DFT results

* CaCrO5P (C2/c): r2SCAN+U avg. spin mag. moment per Cr (own + induced) 3 μ_B
* MnMg2O4 (Cmmm): r2SCAN+U avg. spin mag. moment per Mn (own + induced) 3 μ_B
* Na2Mn2(C2O4)3·2H2O (P21/c): r2SCAN+U+rVV10 avg. spin mag. moment per Mn (own + induced) 5 μ_B
* TaMn4Zn (F-43m): DFT-r2SCAN avg. spin mag. moment per Mn (own + induced) 2.12 μ_B
* TlMnB2O6 (P-1): r2SCAN+U avg. spin mag. moment per Mn (own + induced) 4 μ_B
* ReAg2Br6 (R-3): r2SCAN+rVV10 avg. spin mag. moment per Re (own + induced) 3 μ_B
* SrFeGaP (P4/nmm): DFT-r2SCAN avg. spin mag. moment per Fe (own + induced) 2.48 μ_B
* AgAu2F12 (P-1): r2SCAN+rVV10 avg. spin mag. moment per Ag (own + induced) 1 μ_B
* inverse trirutile WCr2O6: r2SCAN+U avg. spin mag. moment per Cr (own + induced) 3 μ_B
* TcLa3O7 (Cmcm): DFT-r2SCAN avg. spin mag. moment per Tc (own + induced) 1.85 μ_B
* Cr (Im-3m): DFT-r2SCAN (remark: With all its spins parallel, the crystal lies 260 meV per spin above this order in r2SCAN, which is far less than in the model. So its spins don't follow the model, and none of these values can be relied on; may be wrong, to judge by measurements) avg. spin mag. moment per Cr (own + induced) 2.64 μ_B
* Mo(S2O5)(SO4) (Cc): r2SCAN+U avg. spin mag. moment per Mo (own + induced) 2 μ_B
* Co2ZnAl (Fm-3m): DFT-r2SCAN (remark: With all its spins parallel, the crystal lies 17 meV per spin above this order in r2SCAN, which is far less than in the model. So its spins don't follow the model, and none of these values can be relied on) avg. spin mag. moment per Co (own + induced) 0.49 μ_B
* CuCoLa2N (P4/mmm): DFT-r2SCAN avg. spin mag. moment per Co (own + induced) 1.13 μ_B
* CeAg2CsF8 (I422): DFT-r2SCAN avg. spin mag. moment per Ag (own + induced) 0.50 μ_B
* VCrO4 (C2/m): r2SCAN+U avg. spin mag. moment per Cr (own + induced) 3 μ_B
* SrCaCrP2O8 (P-1): r2SCAN+U avg. spin mag. moment per Cr (own + induced) 4 μ_B
* SnNiO3 (R3c): r2SCAN+U avg. spin mag. moment per Ni (own + induced) 2 μ_B
* PdMnLi4O6 (C2): r2SCAN+U avg. spin mag. moment per Mn (own + induced) 3 μ_B
* CsLuMnS3 (Cmcm): DFT-r2SCAN avg. spin mag. moment per Mn (own + induced) 4.87 μ_B
* MnNa4Ge2Se6 (C2): DFT-r2SCAN avg. spin mag. moment per Mn (own + induced) 5 μ_B
* K3MnS3 (P21/c): DFT-r2SCAN avg. spin mag. moment per Mn (own + induced) 3.84 μ_B
* RaLaCuO2(BO3) (P4bm): r2SCAN+U avg. spin mag. moment per Cu (own + induced) 0.70 μ_B
* In4IrEu (Cmcm): r2SCAN+U avg. spin mag. moment per Eu (own + induced) 7.12 μ_B
* Ruddlesden-Popper Mn2K3F7: r2SCAN+U avg. spin mag. moment per Mn (own + induced) 5 μ_B
* TiCuTeO6 (C2/c): r2SCAN+U avg. spin mag. moment per Cu (own + induced) 1 μ_B
* V4Y3GdO16 (C222): DFT-r2SCAN avg. spin mag. moment per Gd (own + induced) 7 μ_B
* MnAgO3 (Cmmm): DFT-r2SCAN avg. spin mag. moment per Mn (own + induced) 2.24 μ_B
* C26H24Br2CoN4O8 (P-1): r2SCAN+rVV10 avg. spin mag. moment per Co (own + induced) 3 μ_B
* SrCo3C4O12 (R3): r2SCAN+U (remark: Some of its fitted couplings may be false, so none of these values can be relied on) avg. spin mag. moment per Co (own + induced) 3 μ_B
* AuBaF6 (C2/m): DFT-r2SCAN avg. spin mag. moment per Au (own + induced) 1 μ_B
* MnZrO3 (R-3): r2SCAN+U avg. spin mag. moment per Mn (own + induced) 5 μ_B